Calculated properties

[HISS] self-trapped holes (a peroxide at charge +2) in amorphous InGaZnO4 (cooled at 3 K/ps), on atoms within a few Å of an O site at the top of the valence band, originally bonded to Ga at 1.80 Å, Zn at 1.91 Å, Zn at 1.98 Å (remark: a learned potential made the glass; not checked against measurements, and a related check on crystals missed; a single hole may be bound too weakly; one site in one model): Ec − ε(+1/+2) = 2.13 eV, Ec − ε(0/+1) = 2.52 eV, ε(+1/+2) − Ev = 1.43 eV, ε(0/+1) − Ev = 1.04 eV